Formula & Symmetry & System & Method & DOS near E$_{F}$ (about ±0.4 eV) [states/eV per atom] \\
\hline
Y3SnC & Pm-3m & In substituting for Sn, 1 in 8 & DFT (r2SCAN) & 0.401 \\